| Compound | Space group | Method | Result | measured |
|---|---|---|---|---|
| Na2BeCl4 | Pnma, orthorhombic | r²SCAN0 | formation energy -1.96 eV/atom | Na2BeCl4 (phase not stated): formation enthalpy -1324.2 kJ/mol (298 K) |
| MgCdTe2 | P-421m, tetragonal | r²SCAN+rVV10 | net magnetic moment 0.00 μB/atom | - |
| Pd2GaAs | Pmn21, orthorhombic | r²SCAN | volume 16.2 Å³/atom | - |
| HfWRu | Cmcm | r²SCAN | net magnetic moment 0.00 μB/atom | - |
| Ni6GeSb | Fm-3m, cubic | r²SCAN | net magnetic moment 0.00 μB/atom | - |
| CoV2N3 | Amm2 | GGA-PBEsol | largest atomic moment 1.18 μB; magnetisation 0.30 T; size of the spin polarisation at Fermi level 28 %; lead of parallel spins over the best other order 12 meV per magnetic atom | - |
| Y2Se3 | R-3c, rhombohedral | r²SCAN+rVV10 | formation energy -2.16 eV/atom | - |
| BiFe3O6 | Pna21, orthorhombic | r²SCAN+U+rVV10 | volume 12.2 Å³/atom | - |
| Ba3Ca2O5 | P4, tetragonal | r²SCAN | net magnetic moment 0.00 μB/atom | - |
| MgFeO2 | Fddd | r²SCAN+U | density 4.77 g/cm³; energy above competing phases 19 meV/atom | - |
| Ga2SbAs | I-42d | r²SCAN+rVV10 | shear modulus 41 GPa; Young's modulus 101 GPa | - |
| AlBN2 | P21/c | r²SCAN | volume 9.6 Å³/atom | - |